First-principles data

Crystal  Symmetry  Theory  Result
C22H30O4S2Si2  P-1  r²SCAN+rVV10  DOS effective mass md* of the conduction band 9.1 m0; effective conduction band density of states (300 K) 6.9e+20 cm^-3; energy separation to the next conduction band 0.49 eV; density-of-states mass md* for holes 16 m0; effective valence band density of states (300 K) 1.6e+21 cm^-3; energy spacing of the two uppermost valence bands 0.60 eV
RaPbCl4  P4/mmm  r²SCAN+rVV10 shifted to the HSE06 gap  n⊥c (λ = 589 nm) 1.93; refractive index at 589 nm for light polarized along c 1.92